Calculated properties

Calculations on K2MgMo2O8·2H2O [P-1] with r2SCAN yield a mean K on-site force constant of 44 N/m, a mean Mg on-site force constant of 147 N/m, a mean Mo on-site force constant of 994 N/m, a mean O on-site force constant of 317 N/m and a mean H on-site force constant of 256 N/m. Calculations on Cu2NiF5 [Cmcm, No. 63] with r2SCAN+U yield a mean Cu on-site force constant of 124 N/m, a mean Ni on-site force constant of 227 N/m and a mean F on-site force constant of 96 N/m. Calculations on double perovskite Sr2NdSbO6 with r2SCAN yield a mean Sr on-site force constant of 105 N/m, a mean Nd on-site force constant of 248 N/m, a mean Sb on-site force constant of 569 N/m and a mean O on-site force constant of 174 N/m. With r2SCAN, we obtain for BaSb2B4O12 [C2/c] a mean Ba on-site force constant of 67 N/m, a mean Sb on-site force constant of 635 N/m, a mean B on-site force constant of 637 N/m and a mean O on-site force constant of 364 N/m. With r2SCAN, we obtain for silver(II) disulfate [P-1, No. 2] a mean Ag on-site force constant of 169 N/m, a mean S on-site force constant of 1153 N/m and a mean O on-site force constant of 369 N/m. Calculations on BaGeB2S6 [P1, No. 1] with r2SCAN yield a mean Ba on-site force constant of 50 N/m, a mean Ge on-site force constant of 269 N/m, a mean B on-site force constant of 225 N/m and a mean S on-site force constant of 178 N/m. Calculations on Sr2LaSbO6 [R-3] with r2SCAN yield a mean Sr on-site force constant of 99 N/m, a mean La on-site force constant of 230 N/m, a mean Sb on-site force constant of 571 N/m and a mean O on-site force constant of 166 N/m. With r2SCAN+U+rVV10, we obtain for FeOCl [Pmmn] a mean Fe on-site force constant of 220 N/m, a mean O on-site force constant of 201 N/m and a mean Cl on-site force constant of 90 N/m. With r2SCAN, we obtain for gallium(III) oxide [P63/mmc, No. 194] a mean Ga on-site force constant of 297 N/m and a mean O on-site force constant of 248 N/m. Calculations on Ba3FeRu2O9 [P63/mmc] with r2SCAN+U yield a mean Ba on-site force constant of 92 N/m, a mean Fe on-site force constant of 161 N/m, a mean Ru on-site force constant of 497 N/m and a mean O on-site force constant of 157 N/m. With r2SCAN, we obtain for SrAg6O4 [Pnna] a mean Ag on-site force constant of 116 N/m, a mean Sr on-site force constant of 107 N/m and a mean O on-site force constant of 143 N/m. With r2SCAN+rVV10, we obtain for Ba2MgBi2 [Cmc21, No. 36] a mean Ba on-site force constant of 55 N/m, a mean Mg on-site force constant of 54 N/m and a mean Bi on-site force constant of 68 N/m. Calculations on hydrogen sulfide [Pbcm, No. 57] with r2SCAN+rVV10 yield a mean H on-site force constant of 141 N/m and a mean S on-site force constant of 294 N/m. With r2SCAN, we obtain for EuSnF7 [P21] a mean Eu on-site force constant of 246 N/m, a mean Sn on-site force constant of 568 N/m and a mean F on-site force constant of 126 N/m. With r2SCAN, we obtain for Ta6S [P-1, No. 2] a mean Ta on-site force constant of 212 N/m and a mean S on-site force constant of 217 N/m. Calculations on NiIrF6 [R-3, No. 148] with r2SCAN+U yield a mean Ni on-site force constant of 217 N/m, a mean Ir on-site force constant of 792 N/m and a mean F on-site force constant of 153 N/m. With r2SCAN, we obtain for KMnP [P4/nmm, No. 129] a mean K on-site force constant of 38 N/m, a mean Mn on-site force constant of 106 N/m and a mean P on-site force constant of 109 N/m. Calculations on σ-nickel(II) pyrophosphate [P21/c, No. 14] with r2SCAN+U yield a mean Ni on-site force constant of 173 N/m, a mean P on-site force constant of 1010 N/m and a mean O on-site force constant of 375 N/m. With r2SCAN+rVV10, we obtain for CdSc2Se4 [Fd-3m, No. 227] a mean Cd on-site force constant of 89 N/m, a mean Sc on-site force constant of 116 N/m and a mean Se on-site force constant of 111 N/m. Calculations on magnesium sulfide [P63mc, No. 186] with r2SCAN yield a mean Mg on-site force constant of 114 N/m and a mean S on-site force constant of 126 N/m. Calculations on MnFe15 [Pm-3m, No. 221] with r2SCAN yield a mean Mn on-site force constant of 143 N/m and a mean Fe on-site force constant of 171 N/m. Calculations on MgBr2·2H2O [C2/m] with r2SCAN+rVV10 yield a mean Mg on-site force constant of 121 N/m, a mean O on-site force constant of 584 N/m, a mean H on-site force constant of 268 N/m and a mean Br on-site force constant of 57 N/m. With r2SCAN+rVV10, we obtain for indium monosulfide [C2/m, No. 12] a mean In on-site force constant of 122 N/m and a mean S on-site force constant of 114 N/m. Calculations on CaZn2 [Imma, No. 74] with r2SCAN yield a mean Ca on-site force constant of 62 N/m and a mean Zn on-site force constant of 60 N/m.